crystal & space group & case & method & remark & result \\
\hline
Ca4InGa5Si2 & Imm2 & - & PBEsol & - & density of states within about 0.4 eV of the Fermi level 0.399 states/eV per atom \\
CoIr$_2$ intermetallic & No. 164 & - & LDA & - & density of states within about 0.4 eV of the Fermi level 1.232 states/eV per atom; spin polarisation near the Fermi level -11.02 %; largest spin moment on one atom 1.358 μB \\
ScHfIr$_2$ intermetallic & No. 12 & - & HISS & - & density of states within about 0.4 eV of the Fermi level 0.237 states/eV per atom \\
barium nickel lead oxide (BaNi$_2$Pb$_2$O$_7$) & No. 139 & - & PBEsol+SOC & not the ground state & density of states within about 0.4 eV of the Fermi level 0.387 states/eV per atom; largest spin moment on one atom 1.456 μB; largest orbital moment on one atom, in size 0.177 μB \\
V$_3$Si$_5$Ge & No. 5 & - & LDA & - & density of states within about 0.4 eV of the Fermi level 0.476 states/eV per atom \\
InGa4As2N2Sb & Cm & - & SCAN+rVV10 & - & density of states within about 0.4 eV of the Fermi level 0.092 states/eV per atom \\
SrAuAg intermetallic & No. 2 & - & HISS & - & density of states within about 0.4 eV of the Fermi level 0.306 states/eV per atom \\
Sn$_5$Ge$_4$Pb$_3$ & No. 8 & - & HSE06 & - & density of states within about 0.4 eV of the Fermi level 0.101 states/eV per atom \\
In4Ga2P3Bi3 & Pmm2 & - & r2SCAN & - & density of states within about 0.4 eV of the Fermi level 0.091 states/eV per atom \\
copper aluminum gallium sulfide (Cu$_4$AlGaS$_6$) & No. 8 & ε$_{biax}$ = +2.4% in the (001) plane & HISS & - & density of states within about 0.4 eV of the Fermi level 0.312 states/eV per atom; energy relative to the unstrained cell 8.404 meV/atom; mean in-plane stress, positive in tension 3.194 GPa \\
CrVNb$_4$C$_2$N$_4$ & No. 8 & - & HSE06 & - & density of states within about 0.4 eV of the Fermi level 0.260 states/eV per atom \\
Cu$_3$Cd$_3$S$_2$Se$_4$ & No. 164 & - & TM & doubtful & density of states within about 0.4 eV of the Fermi level 0.353 states/eV per atom \\
Ti$_5$S$_2$Se$_6$Te$_2$ & No. 156 & ε$_{biax}$ = -1% in the (0001) plane & r2SCAN+rVV10 & - & density of states within about 0.4 eV of the Fermi level 0.369 states/eV per atom; energy relative to the unstrained cell 1.957 meV/atom; mean in-plane stress, positive in tension -1.413 GPa \\
Ta3W6NbMo2 & Immm & - & PBEsol & - & density of states within about 0.4 eV of the Fermi level 0.477 states/eV per atom \\
TiNbCuAl$_3$ intermetallic & No. 160 & - & HISS & - & density of states within about 0.4 eV of the Fermi level 0.391 states/eV per atom \\
Mg5NbO6 & C2/m & - & WC & doubtful: a missing or small moment may come from starting with too little spin, or none & density of states within about 0.4 eV of the Fermi level 0.569 states/eV per atom \\
A15 Nb$_3$Sb & - & - & HSE06 & - & density of states within about 0.4 eV of the Fermi level 0.425 states/eV per atom \\
A15 AlMo$_3$ & No. 223 & - & HSE06 & - & density of states within about 0.4 eV of the Fermi level 0.377 states/eV per atom; highest zone-centre vibration of the computed cell 358.9 cm⁻¹ \\
YRh2AlGa & Fmm2 & - & rSCAN & - & density of states within about 0.4 eV of the Fermi level 0.461 states/eV per atom \\
Mn$_4$Mg$_4$Si$_3$Ge & No. 107 & - & SCAN & not the ground state & density of states within about 0.4 eV of the Fermi level 0.513 states/eV per atom; spin polarisation near the Fermi level -21.06 %; largest spin moment on one atom 2.652 μB \\
La$_2$CoRh$_2$Ni intermetallic & No. 12 & - & HSE12s & doubtful: it relaxed to a cell whose proportions differ from the given one's by over 8% & density of states within about 0.4 eV of the Fermi level 0.388 states/eV per atom \\
GaIn$_2$Ni$_3$Fe$_3$Nb$_3$ & No. 44 & - & LDA & - & density of states within about 0.4 eV of the Fermi level 0.898 states/eV per atom; spin polarisation near the Fermi level -6.98 %; largest spin moment on one atom 1.086 μB \\
tantalum niobium tungsten carbide (TaNbWC$_3$) & No. 42 & - & HSE06 & - & density of states within about 0.4 eV of the Fermi level 0.323 states/eV per atom \\
Pt$_{10}$PdAu intermetallic & No. 12 & - & PBEsol & - & density of states within about 0.4 eV of the Fermi level 1.405 states/eV per atom; shear modulus (Hill average) 65.01 GPa; Young's modulus (Hill average) 180.6 GPa; highest zone-centre vibration of the computed cell 206.6 cm⁻¹; energy of mixing from Pt5Pd and Pt5Au in the Cmmm structure 3.220 meV/atom; Poisson's ratio (Hill average) 0.389 \\
A15 Mo$_3$Si & No. 223 & - & PBEsol & - & density of states within about 0.4 eV of the Fermi level 0.449 states/eV per atom \\
FeCoPt$_2$Ni$_4$ intermetallic & No. 21 & - & PBEsol & - & density of states within about 0.4 eV of the Fermi level 1.184 states/eV per atom; spin polarisation near the Fermi level -45.94 %; shear modulus (Hill average) 101.9 GPa; Young's modulus (Hill average) 267.3 GPa; highest zone-centre vibration of the computed cell 276.1 cm⁻¹; largest spin moment on one atom 2.915 μB \\
YCuSi & Cmcm & - & HSE06 & - & density of states within about 0.4 eV of the Fermi level 0.264 states/eV per atom \\
scandium iron selenide (Sc$_5$FeSe$_6$) & No. 162 & - & rev-vdW-DF2 & not the ground state & density of states within about 0.4 eV of the Fermi level 0.655 states/eV per atom; spin polarisation near the Fermi level -26.46 %; largest spin moment on one atom 2.482 μB \\
nickel antimonide (Ni$_3$Sb) & No. 139 & - & r2SCAN & - & density of states within about 0.4 eV of the Fermi level 0.809 states/eV per atom \\
hexagonal NbB$_2$ & - & - & LDA & - & density of states within about 0.4 eV of the Fermi level 0.351 states/eV per atom \\
zirconium rhenium tin sulfide (ZrReSn$_2$S$_8$) & No. 12 & - & LDA & - & density of states within about 0.4 eV of the Fermi level 0.488 states/eV per atom \\
HfTi$_5$Mo$_2$Ga$_4$ intermetallic & No. 12 & ε$_{biax}$ = +2.4% in the (001) plane & r2SCAN & - & density of states within about 0.4 eV of the Fermi level 0.561 states/eV per atom; energy relative to the unstrained cell 14.94 meV/atom; mean in-plane stress, positive in tension 5.917 GPa \\